Task: estimate the r²SCAN + SOC result for holes in TlAgV2O6 (C2/c) (remark: The holes are so heavy that they may hop rather than move in bands, which the calculation assumes).
Answer: thermopower S with 1e+18 carriers/cm³ at 300 K 802 μV/K, thermopower S with 1e+19 carriers/cm³ at 300 K 604 μV/K, thermopower S with 1e+20 carriers/cm³ at 300 K 406 μV/K and thermopower S with 1e+21 carriers/cm³ at 300 K 205 μV/K

Task: estimate the r²SCAN + SOC result for electrons in SrSc2O4 (Pnma).
Answer: thermopower S with 1e+18 carriers/cm³ at 300 K -492 μV/K, thermopower S with 1e+19 carriers/cm³ at 300 K -296 μV/K, thermopower S with 1e+20 carriers/cm³ at 300 K -123 μV/K and thermopower S with 1e+21 carriers/cm³ at 300 K -32 μV/K